Simulation summary

When TbPd2Cd4 (Fmmm) is calculated with r2SCAN meta-GGA, the E_form is -0.43 eV atom⁻¹.
When FeIr4Al3 (#229) is calculated with r2SCAN meta-GGA, the average volume per atom is 13.4 Å3/atom.
When LiFe3O4 (#2) (start: HSE06) is calculated with spin-polarised G0W0@HSE06, the E(lowest unoccupied d) − E_CBM (G₀W₀/HSE06) is 0.00 eV.
We ran HSE06 hybrid DFT on lithium strontium germanate (#40) and found that its calculated energy band gap is 5.73 eV.
When Mg2SeS (#166) is calculated with HSEsol, the calculated energy band gap is 2.88 eV.
When La4Ge3 (I-43d) is calculated with r2SCAN meta-GGA, the E_form is -0.97 eV atom⁻¹.
When La5Sn3 (P63/mcm) is calculated with DFT (PBE), the site magnetic moment (max.) is 0.04 Bohr magnetons, the μ0M is 0.02 T and the absolute value of the spin polarization at EF is 17 %.
When Mg3MnS4 (#65) is calculated with r2SCAN meta-GGA, the magnetization M is 0.00 Bohr magnetons per atom.
We ran r2SCAN meta-GGA on ScPdCuAu (P4/nmm) and found that its ρ is 10.66 g/cm3, its cohesive energy Ec is 4.45 eV atom⁻¹ and its electronic DOS g(EF) is 0.258 per eV per atom.
When NaLaGe (#189) is calculated with r2SCAN meta-GGA, the average volume per atom is 26.7 Å3/atom.
When AgAuF8 (#2) is calculated with r²SCAN+D4, the magnetization M is 0.00 Bohr magnetons per atom.
We ran r²SCAN+D4 on (SOCl2)2(Cl2) (#2) and found that its ρ is 1.97 g/cm3 and its energy relative to competing phases is 10 meV atom⁻¹.